DFT results

PBEsol ΔSCF on HSE06 geometries predicts that an O atom (bonded to 2 Si at 1.61 to 1.63 Å with an angle of 140°; 1.9 Å from the defect's centre; 0.3 Å into the amorphous SiO2 from the interface) at an O vacancy with added H (charge +1; 1.3 Å into the Si from the interface) in a stack of model 2 of the SiO2/Si(001) interface (remark: atoms' shifts narrowly missed their lab check; one small model of the interface) has an O 1s chemical shift from the average binding energy in the bulk-like region of the amorphous SiO2 in the absence of the defect of -0.26 eV, an initial-state component of the O 1s binding-energy shift, referenced to the average peak position inside the pristine a-SiO2 of 0.79 eV and a total minus initial-state O 1s BE shift, both measured from the mean line inside the amorphous SiO2 with the defect absent of -1.05 eV.